According to transition-state theory on optB88-vdW//r2SCAN+rVV10, the reaction Ru(chd)(CO)3 → Ru(chd)(CO)2* + CO* (Ru(chd)(CO)3 = tricarbonyl(1,3-cyclohexadiene)ruthenium) at a full inhibitor layer of 3-hexyne (bound by hexyne → C6H9* + ½ H2; 2.7 per nm²) on bare (111) face of copper (in-plane cell area 1.48 nm², pressure of the gas 10 Pa) (remark: not checked against measurements; the product can fall back, so it assumes a further step that takes 1 s; with estimated vibrations) has a log10 of the net rate per site in s⁻¹, ignoring competing reactions (150 °C) of -15.4, a log10 of the net rate per site in s⁻¹, ignoring competing reactions (250 °C) of -15.2 and a log10 of the net rate per site in s⁻¹, ignoring competing reactions (350 °C) of -15.0. At the transition-state theory on optB88-vdW//r2SCAN+rVV10 level, the reaction O-H* + HfCp2Me2 → O-Hf(C5H5)2Me* + CH4 (HfCp2Me2 = bis(cyclopentadienyl)dimethylhafnium) on wurtzite CoO(0001) with 5.7 bridging OH per nm² (a model of cobalt's native oxide) (1.40 nm² cell, gas at 10 Pa) (remark: r2SCAN+rVV10 missed its lab check on sticking probabilities; an approximate top, which may be no true saddle; the saddle covers only part of the step; this method nearly closes the oxide's gap) shows a log10 of the net rate per site in s⁻¹, ignoring competing reactions (150 °C) of 2.3, a log10 of the net rate per site in s⁻¹, ignoring competing reactions (250 °C) of 1.4, a log10 of the net rate per site in s⁻¹, ignoring competing reactions (350 °C) of 0.8 and a log10 of the net rate per site in s⁻¹, ignoring competing reactions (450 °C) of 0.4.